{"formula": "NH2NH adsorbed on Ir(211) precovered with 1.6 (EtCp) per nm²", "case": "1.82 nm² cell", "xc": "rev-vdW-DF2", "remark": "this method missed its lab check on clean surfaces; the clean surface's cell may differ in width", "weakening of adsorption relative to the clean surface (positive if weaker) [eV]": 0.26}
{"formula": "SiH3SiH2* on N(CH3)2-precovered Mo(321), 3.6 N(CH3)2 nm⁻²", "case": "1.11 nm² cell", "xc": "RPBE//rev-vdW-DF2", "remark": "the same calculation in rev-vdW-DF2 missed its lab check on clean surfaces; an adsorbed state may be short-lived; an adsorbate has partly split", "weakening of adsorption relative to the clean surface (positive if weaker) [eV]": 3.16}
{"formula": "Ru(CH2CHCH2)2(cod) adsorbed on Ru(0001) precovered with 10.1 H per nm²", "case": "1.59 nm² cell, cod: 1,5-cyclooctadiene", "xc": "optB88-vdW//rev-vdW-DF2", "remark": "the same calculation in rev-vdW-DF2 missed its lab check on clean surfaces; it may split as it lands; the search may have missed a lower arrangement of the layer", "weakening of adsorption relative to the clean surface (positive if weaker) [eV]": 0.13}
{"formula": "adsorbed O2 on Rh(211) bearing 1.7 preadsorbed 1,1,1,5,5,5-hexafluoroacetylacetonate (hfac) groups per nm²", "case": "1.78 nm² cell, hfac: hexafluoroacetylacetonate", "xc": "RPBE//rev-vdW-DF2", "remark": "the same calculation in rev-vdW-DF2 missed its lab check on clean surfaces; an adsorbed state may be short-lived; it may split as it lands; the layer has a lower arrangement that the search missed; the search may have missed a lower arrangement of the layer; the clean surface's cell may differ in width", "weakening of adsorption relative to the clean surface (positive if weaker) [eV]": 0.38}